r2SCAN+rVV10 with HSE06 band edges predicts that the indium phosphide (111)B/CaCd₂P₂(0001) interface has a barrier height for holes going from InP to CaCd₂P₂ of -0.805 eV and a barrier height for electrons going from CaCd₂P₂ to InP of -1.04 eV.
r2SCAN+rVV10 with HSE06 band edges predicts that CH/molybdenum diselenide bilayer has a barrier height for electrons going from MoSe₂ to CH of 2.74 eV.
r2SCAN predicts that SrTa₂Sb₂O₉ (Fmm2) has a magnetic moment per atom of 0.00 μ_B/atom.
r2SCAN+rVV10 with HSE06 band edges gives CuBSe₂(110) contacted by YZn(110) (remark: this method failed a lab check: a barrier's change between two metals on one substrate) an n-SBH of 1.11 eV and a p-SBH of 1.24 eV.